La2SbTe (P4/mmm, tetragonal) by r²SCAN+rVV10 → reflectance (450 nm) 31 %, reflectance (550 nm) 30 %, reflectance (633 nm) 29 %, reflectance (650 nm) 29 %
Sn6YSr (P4/mmm, tetragonal) by r2SCAN → reflectance (450 nm) 71 %, reflectance (550 nm) 78 %, reflectance (633 nm) 79 %, reflectance (650 nm) 80 %
Ru3Ta2Ca (P4/mmm, tetragonal) by r2SCAN → reflectance (450 nm) 49 %, reflectance (550 nm) 52 %, reflectance (633 nm) 51 %, reflectance (650 nm) 52 %
Pt2Yb (Fd-3m, cubic) by r2SCAN → reflectance (450 nm) 49 %, reflectance (550 nm) 53 %, reflectance (633 nm) 54 %, reflectance (650 nm) 55 %
Zr2MgScN (P4/mmm, tetragonal) by r2SCAN → reflectance (450 nm) 48 %, reflectance (550 nm) 48 %, reflectance (633 nm) 46 %, reflectance (650 nm) 47 %
HfMoAs4 (Cm) by r2SCAN → reflectance (450 nm) 49 %, reflectance (550 nm) 50 %, reflectance (633 nm) 51 %, reflectance (650 nm) 51 %
LuPtGe (Pnma) by r2SCAN → reflectance (450 nm) 41 %, reflectance (550 nm) 44 %, reflectance (633 nm) 42 %, reflectance (650 nm) 42 %
PtPd6Sr3B2 (R-3m, rhombohedral) by r2SCAN → reflectance (450 nm) 49 %, reflectance (550 nm) 51 %, reflectance (633 nm) 54 %, reflectance (650 nm) 54 %
AlNb5Sb2 (I4/mcm, tetragonal) by r2SCAN → reflectance (450 nm) 51 %, reflectance (550 nm) 55 %, reflectance (633 nm) 56 %, reflectance (650 nm) 57 %
Pt8ZnB2 (C2/m) by r2SCAN → reflectance (450 nm) 50 %, reflectance (550 nm) 57 %, reflectance (633 nm) 60 %, reflectance (650 nm) 61 %
ZnAuPtTi (F-43m, cubic) by r2SCAN → reflectance (450 nm) 36 %, reflectance (550 nm) 47 %, reflectance (633 nm) 47 %, reflectance (650 nm) 48 %
ZnMn7N2 (P4/mmm, tetragonal) by r2SCAN → reflectance (450 nm) 47 %, reflectance (550 nm) 49 %, reflectance (633 nm) 50 %, reflectance (650 nm) 51 %
Ga3Zn4AuBa2 (P-4m2, tetragonal) by r2SCAN → reflectance (450 nm) 53 %, reflectance (550 nm) 60 %, reflectance (633 nm) 63 %, reflectance (650 nm) 63 %
MoVSi (P-62m, hexagonal) by r2SCAN → reflectance (450 nm) 54 %, reflectance (550 nm) 56 %, reflectance (633 nm) 65 %, reflectance (650 nm) 64 %
GaNi2Mg (Fm-3m, cubic) by r2SCAN → reflectance (450 nm) 30 %, reflectance (550 nm) 49 %, reflectance (633 nm) 53 %, reflectance (650 nm) 54 %
InZn2Pd2 (P4/mbm, tetragonal) by r2SCAN → reflectance (450 nm) 57 %, reflectance (550 nm) 61 %, reflectance (633 nm) 64 %, reflectance (650 nm) 63 %
AuPd4Ca5 (P4/mmm, tetragonal) by r2SCAN → reflectance (450 nm) 51 %, reflectance (550 nm) 60 %, reflectance (633 nm) 74 %, reflectance (650 nm) 76 %
ordered Mg0.5Zn0.5Pt (P4/mmm, tetragonal) by r2SCAN → reflectance (450 nm) 53 %, reflectance (550 nm) 59 %, reflectance (633 nm) 61 %, reflectance (650 nm) 62 %
In2Ga4Sn (Cmmm) by r2SCAN → reflectance (450 nm) 91 %, reflectance (550 nm) 90 %, reflectance (633 nm) 90 %, reflectance (650 nm) 90 %
Zn3PtIr2Y2La (Amm2, orthorhombic) by r2SCAN → reflectance (450 nm) 52 %, reflectance (550 nm) 53 %, reflectance (633 nm) 60 %, reflectance (650 nm) 61 %
InCuTiMg (P4mm, tetragonal) by r2SCAN → reflectance (450 nm) 56 %, reflectance (550 nm) 53 %, reflectance (633 nm) 56 %, reflectance (650 nm) 55 %
RhNb2Ta2 (I4/mmm, tetragonal) by r2SCAN → reflectance (450 nm) 53 %, reflectance (550 nm) 65 %, reflectance (633 nm) 69 %, reflectance (650 nm) 69 %
InRh3C (Pm-3m, cubic) by r2SCAN → reflectance (450 nm) 54 %, reflectance (550 nm) 51 %, reflectance (633 nm) 58 %, reflectance (650 nm) 60 %
InRu2Sc8 (Imm2, orthorhombic) by r2SCAN → reflectance (450 nm) 50 %, reflectance (550 nm) 51 %, reflectance (633 nm) 52 %, reflectance (650 nm) 52 %